First-principles data

B on the C site next to O on the C site in 4H-SiC (4H polytype, charge 0, spin 1/2, on the hexagonal site of C and the quasi-cubic site of C, about Cs symmetry, nucleus: Si with 3 C at 1.86 to 1.87 Å, with the most spin) was studied in r2SCAN on HSE06 geometries (remark: the isotropic part lacks core polarization), where its ²⁹Si isotropic hyperfine coupling constant equals -404 MHz and its anisotropic HF interaction constant b for ²⁹Si (defined by A∥ = a + 2b) equals -64.2 MHz.

Within r2SCAN on HSE06 geometries, C on the Si site next to an O interstitial in low quartz (SiO2) (charge +1, spin 1/2, about C1 symmetry, nucleus: Si with 4 O at 1.59 to 1.71 Å, 2.44 Å from the atom with the most spin) (remark: the isotropic part lacks core polarization) is found to have a ²⁹Si isotropic hyperfine coupling constant of 10.8 MHz and an anisotropic HF interaction constant b for ²⁹Si (defined by A∥ = a + 2b) of -0.60 MHz.

Within r2SCAN on HSE06 geometries, Sn on the Si site in beta-Si3N4 (P63/m) (charge -1, spin 1/2, about Cs symmetry, nucleus: Si with 4 N at 1.67 to 1.76 Å, 3.02 Å from the atom with the most spin, mean of 2 alike) (remark: this charge is never the stable one; the isotropic part lacks core polarization) is found to have a ²⁹Si isotropic hyperfine coupling constant of 3.99 MHz and an anisotropic HF interaction constant b for ²⁹Si (defined by A∥ = a + 2b) of -1.18 MHz.

A substitutional Ge dopant next to an interstitial Cr atom in Si (charge +1, spin 5/2, about C2v symmetry, nucleus: Si with 3 Si at 2.33 to 2.41 Å, 1 Ge at 2.46 Å and 1 Cr at 2.49 Å, 2.49 Å from the atom with the most spin, mean of 2 alike) was studied in PBEsol on HSE06 geometries (remark: the isotropic part lacks core polarization), where its ²⁹Si isotropic hyperfine coupling constant equals 4.36 MHz and its anisotropic HF interaction constant b for ²⁹Si (defined by A∥ = a + 2b) equals 1.10 MHz.